trigonal Al2BP2As(11-20) surface (space group P3m1), 7.4 Å film
functional: DFT-r2SCAN
ionization potential (IP): 5.5 eV

orthorhombic CsO4I(001) surface (space group Pnma), 7.2 Å film
functional: DFT-r2SCAN
ionization potential (IP): 7.7 eV

orthorhombic Ag2AsSe3(100) surface (space group Imm2), 9.1 Å film
functional: r2SCAN+SOC
ionization potential (IP): 5.5 eV

Sn2HfSiO6 (space group R3), sheet, 1 layer
functional: DFT-r2SCAN
ionization potential (IP): 5.9 eV

Pb3SeTe2 (space group Pmmn), (010) surface, 12.7 Å film
functional: HSE12
ionization potential (IP): 4.9 eV

monoclinic Pb2HgS3(100) surface (space group C2/m), 12.0 Å film
functional: DFT (LDA)
ionization potential (IP): 4.8 eV

VPt2SSe5, atomically thin sheet
functional: DFT-r2SCAN
remark: doubtful
ionization potential (IP): 5.6 eV

Ca3SnSe4, (110)-oriented slab, about 12 Å thick ({100} on the underlying cubic axes)
functional: DFT-HSE06
ionization potential (IP): 4.2 eV